{"compound": "hexagonal SrHOCl", "space_group": "P63mc, hexagonal", "method": "HSE06", "calculated smallest direct gap [eV]": 6.549}
{"compound": "cubic silver tetracyanoborate", "space_group": "P-43m, cubic", "system": "substitutional Cu on the Ag site (Cu_Ag), 1 in 4", "method": "HSE06", "remark": "doubtful: it includes the strain energy of another functional's geometry", "substitution energy [eV]": -0.7}
{"compound": "hexagonal Ti6CoSe2", "space_group": "P-62m, hexagonal", "system": "(10-10) facet, 11.9 Å film", "method": "r2SCAN", "net magnetic moment [μB per atom]": 0.2}
{"compound": "tetragonal Mg4PtCu", "space_group": "I422, tetragonal", "system": "neutral antisite Pt on the Cu sublattice (Pt_Cu), 48-atom cell", "method": "r2SCAN", "mean outward shift of the defect site's first shell of neighbours [Å]": 0.003, "largest shift of a host atom [Å]": 0.113}